First-principles data

[optB86b-vdW] Fe2Ni [Fd-3m]: density of states within about 0.2 eV of the Fermi energy = 0.872 states/eV per atom, spin polarization near the Fermi level = -26.96 %, largest atomic spin magnetic moment = 2.010 Bohr magnetons
[MS-B86bl] rhombohedral Hf2In2N [R-3m, #166], under 4 GPa pressure: density of states within about 0.2 eV of the Fermi energy = 0.362 states/eV per atom
[vdW-DF-cx] rhombohedral In2Te [R-3m, #166], under 4 GPa pressure: density of states within about 0.2 eV of the Fermi energy = 0.347 states/eV per atom
[HSE06] orthorhombic LiZr3 [Cmcm, #63]: density of states within about 0.2 eV of the Fermi energy = 0.866 states/eV per atom
[r2SCAN] tetragonal Ta3Cu2 [I4/mmm, #139], under 4 GPa pressure: density of states within about 0.2 eV of the Fermi energy = 0.523 states/eV per atom
[HSE12] tetragonal Cd3Pt4Ag [I4/mmm, #139]: density of states within about 0.2 eV of the Fermi energy = 0.229 states/eV per atom
[MS-B86bl] CoNi3Ag2 [P2/m], on the lattice of CoNi3Cu2: density of states within about 0.2 eV of the Fermi energy = 0.715 states/eV per atom, spin polarization near the Fermi level = -57.53 %, largest atomic spin magnetic moment = 1.834 Bohr magnetons
[r2SCAN] tetragonal Cr4Ru [I4/m, #87], -2% biaxial strain parallel to (001): density of states within about 0.2 eV of the Fermi energy = 1.034 states/eV per atom, E_strain = 16.28 meV/atom, average in-plane stress (tensile positive) = -11.30 GPa